We ran optB88-vdW//r²SCAN+rVV10 on the reaction SiH3(NSi2H6) → SiH2(NSi2H6)* + H* at a full inhibitor layer of butanethiol (bound by BuSH → C4H9S* + ½ H2; 5.6 per nm²), less one molecule per cell, on TiN (100), bare (1.78 nm² periodic slab model) (remark: not checked against measurements; the reference layer relaxed to a lower form) and found that its apparent activation energy relative to the separated reactants is 1.15 eV, its TS energy on the inhibited surface relative to that on the uninhibited surface, each at its best site is 1.70 eV and its adsorbed-product state energy with respect to the isolated reactants is 0.05 eV.
When the reaction O-H* + Hf(OiPr)4 → O-Hf(OiPr)3* + iPrOH (Hf(OiPr)4 = tetraisopropoxohafnium) at a full inhibitor layer of aniline (bound by aniline + OH* → C6H6N* + H2O; 4.2 per nm²) on OH-terminated amorphous HfO2 (6.7 OH nm⁻²) (1.19 nm² periodic slab model) is calculated with r²SCAN+rVV10 (remark: not checked against measurements; a surface atom is drawn up, over an unknown barrier; an unconfirmed saddle; one patch of a glass that a learned potential made), the apparent activation energy relative to the separated reactants is 0.70 eV and the TS energy on the inhibited surface relative to that on the uninhibited surface, each at its best site is 3.38 eV.
When the reaction MoO2Cl2 → MoO2Cl2* (between the inhibitors) at a full inhibitor layer of ethanol (bound by EtOH → C2H5O* + ½ H2; 6.7 per nm²), less one molecule per cell, on bare W(110) slab (1.48 nm² periodic slab model) is calculated with rev-vdW-DF2//r²SCAN+rVV10 (remark: not checked against measurements; the inhibitors move aside, over an unknown barrier; the reference layer relaxed to a lower form; the top may be a constrained point on the way into the layer), the apparent activation energy relative to the separated reactants is -0.15 eV.
We ran rev-vdW-DF2//r²SCAN+rVV10 on the reaction O-H* + Ru(tmm)(CO)3 → O-Ru(CO)3(tmm·H)* (Ru(tmm)(CO)3 = tricarbonyl(trimethylenemethane)ruthenium) at a full inhibitor layer of butanethiol (bound by BuSH + OH* → C4H9S* + H2O; 4.1 per nm²), less one molecule per cell, on Mo native oxide, modeled as a-MoO3 with 4.1 OH/nm² (1.46 nm² periodic slab model) (remark: not checked against measurements; from a constrained structure, not a true saddle; one patch of a glass that a learned potential made) and found that its apparent activation energy relative to the separated reactants is 1.14 eV, its activation energy from the adsorbed state is 1.83 eV and its TS energy on the inhibited surface relative to that on the uninhibited surface, each at its best site is 0.95 eV.
When the reaction O-H* + CoCp(CO)2 → O-Co(CO)2* + CpH (CoCp(CO)2 = dicarbonyl(cyclopentadienyl)cobalt) at a full inhibitor layer of acetic acid (bound by AcOH + OH* → C2H3O2* + H2O; 3.4 per nm²) on OH-terminated amorphous SiO2 (4.1 OH nm⁻²) (1.45 nm² periodic slab model) is calculated with HSE06-D3(BJ)//r²SCAN+rVV10 (remark: not checked against measurements; from a constrained structure, not a true saddle; one patch of a glass that a learned potential made; the slab has a lower form), the apparent activation energy relative to the separated reactants is 2.48 eV, the activation energy from the adsorbed state is 3.15 eV and the TS energy on the inhibited surface relative to that on the uninhibited surface, each at its best site is 1.44 eV.
When the reaction Hf(NMe2)4 → C8H23HfN4* + H* (by C-H scission; Hf(NMe2)4 = tetrakis(dimethylamido)hafnium) at a full inhibitor layer of aniline (bound by aniline → C6H6N* + ½ H2; 3.7 per nm²) on bare Cu(110) slab (1.08 nm² periodic slab model) is calculated with r²SCAN+rVV10 (remark: not checked against measurements), the apparent activation energy relative to the separated reactants is 0.39 eV, the activation energy from the adsorbed state is 1.18 eV and the adsorbed-product state energy with respect to the isolated reactants is 0.02 eV.
When the reaction O-H* + SiHCl3 → O-SiHCl2* + HCl on OH-terminated amorphous Al2O3 (7.2 OH nm⁻²) (1.11 nm² periodic slab model) is calculated with HSE06-D3(BJ)//r²SCAN+rVV10 (remark: r2SCAN+rVV10 missed its lab check on barriers; a lower path may exist; an adduct forms first, over the path's highest saddle; one patch of a glass that a learned potential made; other bonds change too; the slab has a lower form), the transition-state energy (relative to the separated reactants, after an earlier step) is -1.03 eV.
We ran rev-vdW-DF2//r²SCAN+rVV10 on the reaction Hf(NMe2)4 → C8H23HfN4* + H* (by C-H scission; Hf(NMe2)4 = tetrakis(dimethylamido)hafnium) at a full inhibitor layer of aniline (bound by aniline → C6H6N* + ½ H2; 3.0 per nm²) on bare Rh(111) (0.99 nm² cell) (remark: not checked against measurements; its electronic state is in doubt; r2SCAN+rVV10's magnetism here may be an artefact) and found that its apparent activation energy relative to the separated reactants is 0.19 eV, its activation energy from the adsorbed state is 1.14 eV and its TS energy on the inhibited surface relative to that on the uninhibited surface, each at its best site is 3.04 eV.
We ran HSE06-D3(BJ)//r²SCAN+rVV10 on the reaction O-H* + HfCl4 → O-HfCl3* + HCl at a full inhibitor layer of trimethoxy(propyl)silane (bound by Si(nPr)(OMe)3 + H* → SiC5H13O2* + CH4O; 2.0 per nm²), less one molecule per cell, on amorphous WO3 with 4.1 OH per nm² (a model of tungsten's native oxide) (1.46 nm² cell) (remark: not checked against measurements; an unconfirmed saddle; one patch of a glass that a learned potential made) and found that its apparent activation energy relative to the separated reactants is -0.26 eV, its activation energy from the adsorbed state is 1.35 eV and its TS energy on the inhibited surface relative to that on the uninhibited surface, each at its best site is 0.60 eV.
When the reaction Mo(PhEt)2 → Mo(PhEt)* + PhEt* (Mo(PhEt)2 = bis(ethylbenzene)molybdenum) at a full inhibitor layer of acetylacetone (enol) (bound by Hacac → C5H7O2* + ½ H2; 3.3 per nm²), less one molecule per cell, on bare Mo(110) slab (1.54 nm² periodic slab model) is calculated with rev-vdW-DF2//r²SCAN+rVV10 (remark: not checked against measurements; from a constrained structure, not a true saddle; the top may be a constrained point on the way into the layer), the apparent activation energy relative to the separated reactants is 2.15 eV.
When the reaction O-H* + Mo(NMe2)4 → O-Mo(NMe2)3* + HNMe2 (Mo(NMe2)4 = tetrakis(dimethylamido)molybdenum) on disordered RuO2 on Ru(0001) with an OH density of 3.8 nm⁻² (ruthenium native-oxide model) (1.57 nm² periodic slab model) is calculated with optB88-vdW//r²SCAN+rVV10 (remark: r2SCAN+rVV10 missed its lab check on barriers; a lower path may exist; its electronic state is in doubt; one patch of a glass that a learned potential made), the apparent activation energy relative to the separated reactants is -3.63 eV.
When the reaction C2H5O* + H2 → EtOH + H* at a full inhibitor layer of ethanol (bound by EtOH + OH* → C2H5O* + H2O; 5.7 per nm²) on OH-covered wurtzite CoO(0001) (5.7 bridging OH/nm²) as a model for the native oxide on Co (1.40 nm² periodic slab model) is calculated with r²SCAN+rVV10 (remark: this method missed its lab check on layers' densities and losses; the reference surface relaxed to a lower form), the apparent activation energy relative to the separated reactants is 0.54 eV, the adsorbed-product state energy with respect to the isolated reactants is 0.26 eV, the overall reaction energy, separated reactants to separated products is 1.23 eV, the reaction energy including product desorption, relative to the separated reactants, with the surface annealed is 1.10 eV and the ΔE_des (gaseous product) is 0.97 eV.
When the reaction Ru(C6H6)(chd) → Ru(C6H6)* + chd* (Ru(C6H6)(chd) = (benzene)(1,3-cyclohexadiene)ruthenium) on clean C54-TiSi2(001) (1.57 nm² periodic slab model) is calculated with rev-vdW-DF2//r²SCAN+rVV10 (remark: r2SCAN+rVV10 missed its lab check on barriers; from a constrained structure, not a true saddle; the slab has a lower form), the apparent activation energy relative to the separated reactants is -2.08 eV.
We ran rev-vdW-DF2//r²SCAN+rVV10 on the reaction Ru(EtCp)2 → C14H17Ru* + H* (by C-H scission; Ru(EtCp)2 = bis(ethylcyclopentadienyl)ruthenium) at a full inhibitor layer of 1-octanethiol (bound by OctSH → C8H17S* + ½ H2; 5.7 per nm²), less one molecule per cell, on bare Ru(0001) slab (1.57 nm² periodic slab model) (remark: not checked against measurements; an unconfirmed saddle; the reference layer relaxed to a lower form) and found that its apparent activation energy relative to the separated reactants is 1.51 eV, its activation energy from the adsorbed state is 2.00 eV and its TS energy on the inhibited surface relative to that on the uninhibited surface, each at its best site is 3.34 eV.
When the reaction [C9H21NO3Si]H* + Ru(EtCp)2 → [C9H21NO3Si]Ru(EtCp)* + EtCpH (Ru(EtCp)2 = bis(ethylcyclopentadienyl)ruthenium) at a full inhibitor layer of (3-aminopropyl)triethoxysilane (bound by APTES → SiC9H22NO3* + H*; 1.7 per nm²) on a-Si3N4 with an areal density of 4.3 per nm² for NH2 and 4.3 per nm² for NH (1.16 nm² periodic slab model) is calculated with HSE06-D3(BJ)//r²SCAN+rVV10 (remark: not checked against measurements; a spectator ligand has slipped on or left its metal; an unconfirmed saddle; its edge-sharing tetrahedra may be unusually reactive; one patch of a glass that a learned potential made; the reference layer relaxed to a lower form; the slab has a lower form), the apparent activation energy relative to the separated reactants is 3.05 eV and the activation energy from the adsorbed state is 3.96 eV.
We ran ωB97M-V//r²SCAN+rVV10 on the reaction N-H* + Hf(MeCp)2Me(OMe) → N-Hf(MeCp)2(OMe)* + CH4 (Hf(MeCp)2Me(OMe) = methoxo(methyl)bis(methylcyclopentadienyl)hafnium) on Si(100)-2×1 fully covered by H–Si–Si–NH2 dimers with the same orientation along the row (1.18 nm² periodic slab model) (remark: r2SCAN+rVV10 missed its lab check on barriers) and found that its apparent activation energy relative to the separated reactants is 0.29 eV.